First-principles data

At the B3LYP-D4/C-PCM level, transition state 3 in the aqueous-phase Si–O scission of the SiO2 model cluster SiF3-OSiH3 by H3PO4 (6 further explicit waters, etchant at 1 mol/L, associative path; at this point: 3 H transfers) shows a Si-O distance (bond to the leaving group) of 1.835 Å and a magnitude of the imaginary frequency of 672 cm-1. At the B3LYP-D4/C-PCM level, the first transition state in the aqueous cleavage of the Si-O bond of Si(OH)2F-OH by H2PO4⁻ (3 further explicit waters, etchant at 1 mol/L, associative path; at this point: Si-O forms) shows a Si-O distance (bond to the leaving group) of 1.660 Å, a magnitude of the imaginary frequency of 134 cm-1, a Si-O distance (forming bond) of 2.321 Å and an angle between the forming bond and the bond to the leaving group of 81 degrees.